According to PBE, the orthorhombic C₂Ca(001) surface (#63) (4.8 Å slab) has an E_surf of 1.41 J m-2.

At the PBEsol level, the (10-10) surface of wurtzite AlP (P63mc) (6.7 Å film) (remark: doubtful: it includes the strain energy of another functional's geometry) shows an E_surf of 0.86 J m-2.